{"formula": "Ba₄SrB₃N₆", "sg": "Im3̄m", "case": "Cs atom occupying a Ba lattice site (Cs_{Ba}), substitution level 1/8", "xc": "DFT-HSE06", "DOS near E_F (about ±0.4 eV) [states/eV per atom]": 0.344}